Calculated properties

MgHfSb [P4/nmm], (0 0 1) surface, thickness t = 14.7 Å by HSE12 → work function 3.9 eV
Ni3Si [I4/mmm], (1 0 0) surface, thickness t = 3.5 Å by r2SCAN+rVV10 → work function 4.8 eV
TiBi2, slab model of the (101) surface, about 9 Å thick, with antimony in place of the outermost bismuth by r²SCAN → work function 4.2 eV
Pt5Au [P4/mmm], (1 1 0) surface, thickness t = 7.9 Å by r²SCAN → work function 5.6 eV
D019 Fe3Ge [P6_3/mmc], (10-10) surface, thickness t = 4.4 Å by HSE → work function 4.7 eV
La3NiSn [P6_3/mmc], (10-10) surface, thickness t = 19.2 Å by r2SCAN+rVV10 → work function 3.1 eV
Zr4N5 [C2/m], (0 0 1) surface, thickness t = 20.4 Å by r²SCAN → work function 3.4 eV
CoPS [Pmn2_1], (1 0 0) surface, thickness t = 13.4 Å by GGA-PBEsol → work function 5.0 eV
Ba2ZnSn [Fm-3m], (1 1 0) surface, thickness t = 11.6 Å by sX-LDA → work function 2.7 eV
BaNiAuP [P4/nmm], (1 0 1) surface, thickness t = 7.3 Å by HSE (remark: doubtful: this k-mesh is coarse for a metal) → work function 3.5 eV
HfZrAg [P4/nmm], (1 0 0) surface, thickness t = 6.2 Å by GGA-PBEsol → work function 3.5 eV
Ti3Ru [Immm], (1 0 0) surface, thickness t = 9.2 Å by optB88-vdW → work function 3.1 eV
Sc3FeGa3Sn2 [P-62m], (10-10) surface, thickness t = 18.0 Å by HSE → work function 3.7 eV
Pt3B2 [R-3c], (10-10) surface, thickness t = 5.1 Å by HSE → work function 4.9 eV
ZrNbNiP [P2_1/m], (0 1 0) surface, thickness t = 8.9 Å by GGA-PBEsol → work function 3.9 eV
TiRh2Al3 [P4/mmm], (110) surface, 8.3 Å film by r2SCAN+SOC → work function 4.5 eV